First-principles data

According to HSE06 hybrid DFT, a two-dimensional crystal of In4S5Br (dopants close together) (remark: doubtful) has an electron affinity (EA) of 4.25 eV.
According to HSE06 hybrid DFT, the In_{Tl} defect in thallium palladium fluoride TlPdF3 (Pm-3m) (1 out of 8) has a ΔE_sub of 0.52 eV.
According to HSE12s, the Co2CaBP (1 0 0) surface (I4mm) (7.2-Å-thick slab) has a calculated electronic band gap of 0.00 eV.
According to r2SCAN meta-GGA, the neutral Cu_{Al} defect (12-fold site) in Ir-Cu-Al compound IrCu2Al4 (Cmmm) (28-atom supercell) has an average nearest-neighbor outward relaxation at the defect site of -0.023 Å and a largest displacement of a host atom of 0.093 Å.
According to r2SCAN meta-GGA, the S_{Se} defect in stannite SnHgCu2Se4 (I-42m) (1 out of 16) has a calculated E_gap (HOMO-LUMO) of 0.000 eV.
At the r2SCAN meta-GGA level, the neutral Al_{Sc} defect in Y-Sc-Al compound YSc2Al (P4/mmm) (32-atom supercell) shows an average nearest-neighbor outward relaxation at the defect site of -0.057 Å and a largest displacement of a host atom of 0.134 Å.
Measurements on MgSeO4 (phase not stated) find a formation enthalpy of -968.51 kJ/mol, or -1.673 eV/atom (298 K). At the DFT-LDA level, MgSeO4 (I-4) shows a formation energy per atom of -1.60 eV per atom.
According to HSEsol, the L12 Ir3U (1 1 1) surface (4.6-Å-thick slab) has an E_vac − EF of 4.08 eV.